Simulation summary

Task: estimate the LDA result for a 2D sheet of beta-GaSe (3 ML).
Answer: m$_{e}$* 0.13 m_e

Q: What does PBE give for tetragonal ordered Ba$_{2}$Hf$_{0.5}$Zr$_{0.5}$SnO$_{6}$ (I4/mmm)?
A: The m$_{e}$* is 0.30 m_e.

Task: estimate the PBE+D3(BJ) result for a 2D sheet of rhombohedral Bi$_{2}$Te$_{3}$ (R$\bar{3}$m) (3 ML).
Answer: m$_{e}$* 0.08 m_e

Task: estimate the r2SCAN+rVV10 result for rhombohedral ordered InSe$_{0.25}$S$_{0.75}$ (R3m).
Answer: m$_{e}$* 0.16 m_e

Q: What does PBE give for tetragonal Cu$_{2}$AgTaSe$_{4}$ (P$\bar{4}$2m)?
A: The m$_{e}$* is 0.97 m_e.

Task: estimate the LDA result for MoSeS (C2/m) (remark: doubtful).
Answer: m$_{e}$* 0.58 m_e

Task: estimate the LDA result for monoclinic ordered Sb$_{2}$Se$_{0.75}$S$_{2.25}$ (Pm).
Answer: m$_{e}$* 0.39 m_e

Q: What does PBEsol give for tetragonal ScTi$_{2}$TaO$_{8}$ (I$\bar{4}$) (remark: doubtful)?
A: The m$_{e}$* is 1.24 m_e.